DFT results

compound  symmetry  functional  lattice constant a [Å]  lattice constant b [Å]  lattice constant c [Å]  density [g/cm³]  mean distance to the nearest neighbour [Å]  mean distance from Ga to its 4 nearest neighbours [Å]
GaAl2As2Sb  Imm2  DFT-PBEsol  4.123  12.37  5.825  4.420  2.487  2.534